[HSE06 on r²SCAN geometries] hexagonal InN (P63mc) with O substituting for 6.25% of the N atoms (2.0×10²¹ cm⁻³), periodic array of neutral dopants, at the undoped r2SCAN lattice, no spin-orbit coupling (remark: this method missed its lab check): BM shift (undoped host, RBA, same electron density n) = 2.386 eV, optical effective mass for the same electron doping modeled by a rigid Fermi-level shift in the undoped host = 0.522 m0, unscreened plasmon energy of the undoped host at matched electron density in the rigid-band approximation (RBA) = 2.30 eV